With PET-OMat-S (machine-learned potential), we obtain for Mo3Pt5 (#25) a formation enthalpy of -0.24 eV atom⁻¹.
With DFT (LDA), we obtain for BaAg2SnSSe3 (#8) (remark: doubtful: it includes the strain energy of another functional's geometry) a formation enthalpy of -0.69 eV atom⁻¹.
With DFT-PBEsol, we obtain for CrFeIr2 (#10) a formation enthalpy of -0.17 eV atom⁻¹.
With BEEF-vdW, we obtain for Cu3MnSe2S2 (#35) (remark: doubtful: it includes the strain energy of another functional's geometry) a formation enthalpy of -0.34 eV atom⁻¹.
With DFT (LDA), we obtain for UNiGa5 (P4/mmm) (remark: not the ground state; doubtful) a formation enthalpy of -0.32 eV atom⁻¹.
Calculations on Cr5Re2 (I4/mmm) with vdW-DF2 yield a formation enthalpy of 0.04 eV atom⁻¹.
With MS2, we obtain for Fr4Mg2Se3S (Cm) (remark: doubtful: it includes the strain energy of another functional's geometry) a formation enthalpy of -1.32 eV atom⁻¹.
With PET-OMat-S (machine-learned potential), we obtain for Nb5V2 (R-3m) a formation enthalpy of 0.05 eV atom⁻¹.